Computed values

1. A15 Nb3Pt [Pm-3n], -3% biaxial strain in the (110) plane: r²SCAN+SOC DOS within ~0.2 eV of EF 1.131 states/eV per atom, strain energy 35.35 meV/atom, average in-plane stress (tensile positive) -11.41 GPa
2. Mg2Ni2Ga3 [C2/m]: PBEsol DOS within ~0.2 eV of EF 0.305 states/eV per atom
3. In1 Ni1 Pd1 Sn1 [#99], -1.2% [001] uniaxial strain: r2SCAN DOS within ~0.2 eV of EF 0.362 states/eV per atom, ⟨vF⟩ 6.886 10⁵ m/s, strain energy 1.206 meV/atom, uniaxial stress (+ tensile, − compressive) -1.811 GPa
4. RuSb [Pnma], +1.6% biaxial strain in the (010) plane: r2SCAN DOS within ~0.2 eV of EF 0.842 states/eV per atom, strain energy 3.287 meV/atom, average in-plane stress (tensile positive) 1.654 GPa
5. TaTi2O6 [P312]: HLE17 DOS within ~0.2 eV of EF 0.393 states/eV per atom, spin polarization ratio near the Fermi energy 99.85 %, largest atomic spin magnetic moment 0.662 μB
6. Mg5 Zr3 [#139]: SOGGA11 DOS within ~0.2 eV of EF 1.088 states/eV per atom
7. ZnTiN2 (zinc titanium nitride) [#141]: LDA DOS within ~0.2 eV of EF 0.083 states/eV per atom
8. Ni7 V1 [#187]: AM05 DOS within ~0.2 eV of EF 1.546 states/eV per atom
9. Co5 Ni4 Rh1 [#156]: r2SCAN DOS within ~0.2 eV of EF 0.801 states/eV per atom, spin polarization ratio near the Fermi energy -63.79 %, largest atomic spin magnetic moment 1.983 μB
10. Pd2 Si2 Sr1 [#129]: HSE06 DOS within ~0.2 eV of EF 0.360 states/eV per atom
11. body-centered cubic metallic silver, +1.2% [001] uniaxial strain: HSE06 DOS within ~0.2 eV of EF 0.244 states/eV per atom, ⟨vF⟩ 16.07 10⁵ m/s
12. N5 Nb4 [#87]: r2SCAN DOS within ~0.2 eV of EF 0.200 states/eV per atom
13. Ir1 Sn2 [#225]: HSE12s DOS within ~0.2 eV of EF 0.351 states/eV per atom, ⟨vF⟩ 9.071 10⁵ m/s, shear modulus (VRH average) 37.78 GPa, VRH-averaged elastic modulus E 103.8 GPa, elastic stiffness constant C11 191.9 GPa, elastic stiffness constant C12 108.2 GPa
14. C1 In2 N1 Sc6 [#123]: MS1 DOS within ~0.2 eV of EF 0.372 states/eV per atom
15. Au1 Cu4 In1 [#65]: HLE17 DOS within ~0.2 eV of EF 0.267 states/eV per atom
16. Cr4 Ni2 Pd1 Pt1 [#65], under 10 GPa pressure: MVS DOS within ~0.2 eV of EF 1.152 states/eV per atom
17. As3 B4 In1 N2 [#160]: r2SCAN DOS within ~0.2 eV of EF 0.106 states/eV per atom
18. Ta1 Zn3 [#187]: r2SCAN DOS within ~0.2 eV of EF 0.482 states/eV per atom, ⟨vF⟩ 5.425 10⁵ m/s, shear modulus (VRH average) 43.04 GPa, VRH-averaged elastic modulus E 115.3 GPa, elastic stiffness constant C11 162.8 GPa, elastic stiffness constant C12 119.9 GPa
19. Au3 Mg4 Sb1 [#139]: HSE06 DOS within ~0.2 eV of EF 0.213 states/eV per atom, shear modulus (VRH average) 27.92 GPa, VRH-averaged elastic modulus E 74.07 GPa, elastic stiffness constant C11 113.3 GPa, elastic stiffness constant C12 45.58 GPa, elastic stiffness constant C13 55.45 GPa
20. Ga1 Nb1 Pt6 [#123]: LDA DOS within ~0.2 eV of EF 0.324 states/eV per atom
21. IrB [Cmcm]: HSEsol DOS within ~0.2 eV of EF 0.073 states/eV per atom
22. Ni1 Pd1 Sc1 Zn1 [#216]: LDA DOS within ~0.2 eV of EF 0.648 states/eV per atom, ⟨vF⟩ 5.109 10⁵ m/s
23. ordered Ge1.5Si1.5C2 [#160]: rev-vdW-DF2 DOS within ~0.2 eV of EF 0.222 states/eV per atom
24. In5 Zn1 Zr4 [#123]: r2SCAN DOS within ~0.2 eV of EF 0.547 states/eV per atom
25. Al1 In2 Se4 [#82], (001) in-plane biaxial strain of +1.5%: r2SCAN DOS within ~0.2 eV of EF 0.330 states/eV per atom, strain energy 0.967 meV/atom, average in-plane stress (tensile positive) 0.316 GPa
26. Al2 Cd1 Ni3 [#123]: PBEsol DOS within ~0.2 eV of EF 0.474 states/eV per atom
27. Co1 Fe1 Rh8 [#65]: PBEsol DOS within ~0.2 eV of EF 1.341 states/eV per atom, spin polarization ratio near the Fermi energy -0.20 %, largest atomic spin magnetic moment 2.559 μB
28. La1 Ni1 O2 [#123], uniaxial ε_[001] = +2.4%, ε⊥ = 0: optPBE-vdW DOS within ~0.2 eV of EF 0.322 states/eV per atom, ⟨vF⟩ 4.630 10⁵ m/s, spin polarization ratio near the Fermi energy -14.31 %, largest atomic spin magnetic moment 0.154 μB
29. C2 Ga1 Ge1 Hf4 [#187]: LDA DOS within ~0.2 eV of EF 0.315 states/eV per atom
30. Ge3 Ni2 Pd1 Pt1 Si1 [#6]: PBEsol DOS within ~0.2 eV of EF 0.322 states/eV per atom
31. Ni1 Pd1 Sn2 [#99]: r2SCAN DOS within ~0.2 eV of EF 0.358 states/eV per atom, ⟨vF⟩ 6.399 10⁵ m/s
32. Fe2CoAl2Ga2 [Fmmm], -4.5% biaxial strain in the (001) plane: r²SCAN-L DOS within ~0.2 eV of EF 0.426 states/eV per atom